## BaGa2SiS6 (P1, triclinic), temperature: 90
Boltzmann equation in the hybrid HSE06 results
average κL at 90 K (HSE06, BTE): 2.48 W/(m·K)
phonon thermal conductivity κph in the direction where it is lowest, from the Boltzmann equation with HSE06 at 90 K: 2.23 W/(m·K)
κL anisotropy (max/min) at 90 K from the HSE06 phonon BTE: 1.24
mode-averaged relative phonon linewidth ⟨Γ/ω⟩ (HSE06 + BTE, 90 K): 1.00 %
proportion of lattice thermal conductivity due to interband phonon tunnelling at 90 K (Boltzmann transport, HSE06): 1.00 %